crystal	space group	case	functional	remark	result
LiNbO3-type ZnTiO3	-	-1.6% uniaxial strain along [1-100]	PET-MAD-S 1.6 (machine-learned potential)	-	energy relative to the unstrained cell 1.845 meV/atom; uniaxial stress, positive in tension -3.721 GPa
In6PSb5	C222	+6.75% shear strain between [100] and [010]	Hartree-Fock	-	energy relative to the unstrained cell 21.72 meV/atom; shear stress 2.922 GPa
SnSi6C	P-42m	+2.4% biaxial strain in the (001) plane	MS2	-	energy relative to the unstrained cell 11.90 meV/atom; mean in-plane stress, positive in tension 4.005 GPa
RbAg2AuS2	C2/m	+1.6% biaxial strain in the (010) plane, other dimensions held	optB88-vdW	doubtful: it relaxed to a cell whose proportions differ from the given one's by over 8%	energy relative to the unstrained cell 1.447 meV/atom; mean in-plane stress, positive in tension 0.518 GPa
AlB7N8	P3m1	+1% biaxial strain in the (0001) plane	PBEsol	-	energy relative to the unstrained cell 3.367 meV/atom; mean in-plane stress, positive in tension 8.690 GPa
rock-salt YN	Fm-3m	+3.6% shear strain between [001] and [110]	rVV10	-	energy relative to the unstrained cell 7.410 meV/atom; shear stress 4.411 GPa
In3AlNP3	Cm	+3.6% shear strain between [001] and [010]	MACE-MPA-0 (machine-learned potential)	-	energy relative to the unstrained cell 2.587 meV/atom; shear stress 1.101 GPa
CaHOF	R3m	+1.6% biaxial strain in the (0001) plane, other dimensions held	optB88-vdW	-	energy relative to the unstrained cell 3.129 meV/atom; mean in-plane stress, positive in tension 2.165 GPa
In2Al2SbAs3	P-4m2	+1.5% uniaxial strain along [001]	vdW-DF3-opt2	-	energy relative to the unstrained cell 0.941 meV/atom; uniaxial stress, positive in tension 0.764 GPa
Nb3MoRu2	Cmmm	+1.5% biaxial strain in the (001) plane	PET-MAD-S 1.6 (machine-learned potential)	-	energy relative to the unstrained cell 8.699 meV/atom; mean in-plane stress, positive in tension 5.709 GPa
Zn2Ge2P2SbAs	P1	+0.8% biaxial strain in the (001) plane	r²SCAN	-	energy relative to the unstrained cell 1.021 meV/atom; mean in-plane stress, positive in tension 0.896 GPa
YScAl2N4	P2/m	+1.2% biaxial strain in the (001) plane	mBEEF	-	energy relative to the unstrained cell 4.606 meV/atom; mean in-plane stress, positive in tension 6.030 GPa
ordered Sn0.125Si0.875	P-4m2	+2.4% biaxial strain in the (001) plane	GFN1-xTB (tight binding)	-	energy relative to the unstrained cell 9.074 meV/atom; mean in-plane stress, positive in tension 2.579 GPa
CdSnSb2	I-42d	+2.4% biaxial strain in the (100) plane, other dimensions held	PBEsol	-	energy relative to the unstrained cell 10.85 meV/atom; mean in-plane stress, positive in tension 2.001 GPa
CdZn2SSe2	Cm	+3% uniaxial strain along [100]	PET-OMAD-S (machine-learned potential)	-	energy relative to the unstrained cell 5.330 meV/atom; uniaxial stress, positive in tension 2.476 GPa
PtS2	R-3m	-2.4% biaxial strain in the (0001) plane	r2SCAN+D3(BJ)	-	energy relative to the unstrained cell 15.81 meV/atom; mean in-plane stress, positive in tension -5.507 GPa
In4GaAs5	Imm2	-2% uniaxial strain along [100]	PBEsol	-	energy relative to the unstrained cell 2.708 meV/atom; uniaxial stress, positive in tension -1.618 GPa
Ga2AlBN4	P-42m	-0.75% biaxial strain in the (001) plane	r²SCAN	-	energy relative to the unstrained cell 1.396 meV/atom; mean in-plane stress, positive in tension -2.882 GPa
In5GaAl2O12	P1	+1% biaxial strain in the (100) plane	PBEsol	-	energy relative to the unstrained cell 1.716 meV/atom; mean in-plane stress, positive in tension 2.361 GPa
RbCdYBr5Cl	P1	-1% uniaxial strain along [001]	MACE-MPA-0 (machine-learned potential)	-	energy relative to the unstrained cell 0.093 meV/atom; uniaxial stress, positive in tension -0.075 GPa
CaTe	P63/mmc	+0.5% uniaxial strain along [1-100]	r²SCAN	-	energy relative to the unstrained cell 0.130 meV/atom; uniaxial stress, positive in tension 0.278 GPa
Be2Sn2P3As	C2	+1.2% biaxial strain in the (001) plane	r²SCAN	-	energy relative to the unstrained cell 2.841 meV/atom; mean in-plane stress, positive in tension 1.821 GPa
chalcopyrite CdGeP2	I-42d	+0.5% biaxial strain in the (001) plane	LDA	-	energy relative to the unstrained cell 0.307 meV/atom; mean in-plane stress, positive in tension 0.503 GPa
Si	C2/m	+3% biaxial strain in the (001) plane	r²SCAN	-	energy relative to the unstrained cell 19.39 meV/atom; mean in-plane stress, positive in tension 4.791 GPa
Al3BP3As	Pmm2	-1.5% biaxial strain in the (001) plane	MACE-MPA-0 (machine-learned potential)	-	energy relative to the unstrained cell 3.078 meV/atom; mean in-plane stress, positive in tension -1.741 GPa
AlB3N4	P-4m2	+1.2% biaxial strain in the (001) plane	GFN1-xTB (tight binding)	-	energy relative to the unstrained cell 3.661 meV/atom; mean in-plane stress, positive in tension 6.694 GPa
Ti3Pd5	P4/mmm	+1.6% biaxial strain in the (110) plane, other dimensions held	HSE12s	-	energy relative to the unstrained cell 9.559 meV/atom; mean in-plane stress, positive in tension 5.982 GPa
In3AlP2As2	Amm2	+1% uniaxial strain along [001]	r²SCAN	-	energy relative to the unstrained cell 0.501 meV/atom; uniaxial stress, positive in tension 0.633 GPa
Ba3Ti2O7	Fmm2	-0.75% uniaxial strain along [010]	PBEsol	-	energy relative to the unstrained cell 0.403 meV/atom; uniaxial stress, positive in tension -1.218 GPa
SrFeCoSi2	I-4m2	+0.75% biaxial strain in the (001) plane	PET-OMat-S (machine-learned potential)	-	energy relative to the unstrained cell 1.238 meV/atom; mean in-plane stress, positive in tension 1.560 GPa
GeSiC2	P-6m2	+1% uniaxial strain along [11-20]	r2SCAN+D3(BJ)	-	energy relative to the unstrained cell 1.989 meV/atom; uniaxial stress, positive in tension 4.359 GPa
AgCd2AlTe4	I-42m	+3% biaxial strain in the (001) plane, other dimensions held	r2SCAN+D3(BJ)-ATM	-	energy relative to the unstrained cell 16.33 meV/atom; mean in-plane stress, positive in tension 2.510 GPa